DFT results

Within DFT (PBEsol), HfO2 in the orthorhombic Pbcn structure with 3.12% Ba and 6.25% Nb substitution on the cation sublattice (zero pressure, one Hf29Nb2BaO64 SQS) (remark: not checked against measurements) is found to have an energy relative to the polar Pca21 phase of 42.1 meV per formula unit.

Within DFT-LDA, monoclinic P21/c ZrO2 with 6.25% cation-site Tb doping and 1.56% of O sites vacant for charge compensation (zero pressure, one Zr30Tb2O63 SQS) (remark: not checked against measurements) is found to have an energy relative to the polar Pca21 phase of -28.1 meV per formula unit.

Within r2SCAN meta-GGA, antipolar orthorhombic (Pbca) HfO2 co-doped with 6.25 cat.% Al and 3.12 cat.% Mo (zero pressure, one Hf29Al2MoO64 SQS) (remark: not checked against measurements) is found to have an energy relative to the polar Pca21 phase of 4.1 meV per formula unit.

Within r2SCAN meta-GGA, P21/c ZrO2 with 6.25% of the cations replaced by Mg and 12.5% by Nb (zero pressure, one Zr26Nb4Mg2O64 SQS) (remark: not checked against measurements) is found to have an energy relative to the polar Pca21 phase of -60.2 meV per formula unit.

yttrium- and hydrogen-doped tetragonal ZrO2 (space group P42/nmc) with Y on 6.25% of the cation sites and H on 3.12% of the anion sites (zero pressure, one Zr30Y2O62H2 SQS) was studied in HSE06 on r²SCAN+rVV10 geometries (remark: the same calculation in r2SCAN+rVV10 missed its lab check), where its energy relative to the polar Pca21 phase equals 23.9 meV per formula unit.

Within DFT-LDA, the antipolar o-phase (Pbca) of HfO2 in which C replaces 3.12% of the host anions and charge-balancing vacancies take up 3.12% of the O sublattice (Hf32C2O60 supercell, zero stress) (remark: not checked against measurements) is found to have an energy relative to the polar Pca21 phase of -29.4 meV per formula unit.

Within r²SCAN+rVV10, tetragonal (P42/nmc) HfO2 with Y on 12.5% of the cation sites and compensating vacancies on 3.12% of the O sites, with the dopants filling adjacent cation planes in turn, normal to the polar phase's b axis (stress-free, Hf28Y4O62 cell) (remark: this method missed its lab check; the tetragonal cell is distorted, and is tetragonal only on average) is found to have an energy relative to the polar Pca21 phase of -0.8 meV per formula unit.

Within r²SCAN+rVV10, monoclinic P21/c Hf0.75Zr0.25O2 with 6.25% cation-site Ca doping and 3.12% of O sites vacant for charge compensation (zero pressure, one Hf23Zr7Ca2O62 SQS) (remark: not checked against measurements) is found to have an energy relative to the polar Pca21 phase of -29.3 meV per formula unit.

Within r2SCAN meta-GGA, antipolar orthorhombic (Pbca) Hf0.5Zr0.5O2 co-doped with 12.5 cat.% Y and 6.25 cat.% W (zero pressure, one Hf13Zr13Y4W2O64 SQS) (remark: not checked against measurements) is found to have an energy relative to the polar Pca21 phase of -1.9 meV per formula unit.

antipolar orthorhombic (Pbca) HfO2 co-doped with 3.12 cat.% Y and 3.12 cat.% P (zero pressure, one Hf30YPO64 SQS) was studied in DFT-LDA (remark: not checked against measurements), where its energy relative to the polar Pca21 phase equals -1.8 meV per formula unit.

Within DFT (PBEsol), HfO2 in the orthorhombic Pbcn structure with 3.12% Al and 3.12% V substitution on the cation sublattice (zero pressure, one Hf30AlVO64 SQS) (remark: not checked against measurements) is found to have an energy relative to the polar Pca21 phase of 30.2 meV per formula unit.

Within DFT-LDA, t-phase Hf0.5Zr0.5O2 (P42/nmc) with 18.8% Ho (cation-site basis) and 4.69% compensating O vacancies (O-site basis) (zero pressure, one Hf13Zr13Ho6O61 SQS) (remark: the same calculation in r2SCAN+rVV10 missed its lab check; the polar phase is strongly distorted; a more distorted form of the stress-free polar phase is lower; the tetragonal cell is distorted, and is tetragonal only on average; nearer to cubic than to tetragonal) is found to have an energy relative to the polar Pca21 phase of -80.4 meV per formula unit.

HfO2 in the centrosymmetric orthorhombic Pbcn structure with yttrium substituting for 3.12% of the cations and hydrogen for 1.56% of the anions (zero pressure, one Hf31YO63H SQS) was studied in HSE06 on r²SCAN+rVV10 geometries (remark: not checked against measurements), where its energy relative to the polar Pca21 phase equals 8.3 meV per formula unit.

Within HSE06 on r²SCAN+rVV10 geometries, monoclinic (P21/c) Hf0.5Zr0.5O2 with Al on 3.12% of the cation sites and P on 3.12% of the cation sites (stress-free, one quasi-random Hf15Zr15AlPO64 cell) (remark: not checked against measurements) is found to have an energy relative to the polar Pca21 phase of -73.9 meV per formula unit.

Within r2SCAN meta-GGA, antipolar orthorhombic (Pbca) Hf0.5Zr0.5O2 co-doped with 3.12 cat.% Sr and 3.12 cat.% W (zero pressure, one Hf15Zr15SrWO64 SQS) (remark: not checked against measurements) is found to have an energy relative to the polar Pca21 phase of -13.2 meV per formula unit.

Within HSE06 on r²SCAN+rVV10 geometries, monoclinic ZrO2:Se (P21/c, Se on 6.25% of anion sites) (Zr32O60Se4 supercell, zero stress) (remark: not checked against measurements) is found to have an energy relative to the polar Pca21 phase of -67.9 meV per formula unit.

Within DFT-LDA, Pbca Hf0.5Zr0.5O2 with 3.12% Sr cation-site substitution, 1.56% compensating O-site vacancies and 1.56% uncompensated O-site vacancies (zero pressure, one Zr16Hf15SrO62 SQS) (remark: not checked against measurements) is found to have an energy relative to the polar Pca21 phase of -15.6 meV per formula unit.

monoclinic P21/c ZrO2 with 6.25% cation-site K doping and 4.69% of O sites vacant for charge compensation (zero pressure, one Zr30K2O61 SQS) was studied in DFT (PBEsol) (remark: not checked against measurements; a more distorted form of the stress-free polar phase is lower), where its energy relative to the polar Pca21 phase equals -35.2 meV per formula unit.

Within DFT-LDA, La/Mo co-doped tetragonal ZrO2 (P42/nmc) with 6.25% La and 3.12% Mo on the cation sites (zero pressure, one Zr29La2MoO64 SQS) (remark: the same calculation in r2SCAN+rVV10 missed its lab check) is found to have an energy relative to the polar Pca21 phase of -27.0 meV per formula unit.

Within HSE06 on r²SCAN+rVV10 geometries, non-polar orthorhombic (Pbcn) HfO2 with S on 6.25% of the anion sites (Hf32O60S4 supercell, zero stress) (remark: not checked against measurements) is found to have an energy relative to the polar Pca21 phase of -53.6 meV per formula unit.

P21/c ZrO2 with 6.25% of the cations replaced by Ca and 6.25% by Mo (zero pressure, one Zr28Ca2Mo2O64 SQS) was studied in r²SCAN+rVV10 (remark: not checked against measurements), where its energy relative to the polar Pca21 phase equals -21.2 meV per formula unit.

Within r2SCAN meta-GGA, monoclinic (P21/c) ZrO2 with C on 1.56% of the anion sites and compensating vacancies on 1.56% of the O sites (stress-free, Zr32CO62 cell) (remark: not checked against measurements) is found to have an energy relative to the polar Pca21 phase of -60.0 meV per formula unit.

antipolar orthorhombic (Pbca) Hf0.5Zr0.5O2 with Cr on 12.5% of the cation sites and compensating vacancies on 3.12% of the O sites (stress-free, one quasi-random Hf14Zr14Cr4O62 cell) was studied in r²SCAN+rVV10 (remark: not checked against measurements), where its energy relative to the polar Pca21 phase equals -8.4 meV per formula unit.

monoclinic (P21/c) HfO2 with Y on 6.25% of the cation sites and compensating vacancies on 1.56% of the O sites, with the dopants filling adjacent cation planes in turn, normal to the polar phase's c axis (stress-free, Hf30Y2O63 cell) was studied in DFT (PBEsol) (remark: not checked against measurements), where its energy relative to the polar Pca21 phase equals -51.7 meV per formula unit.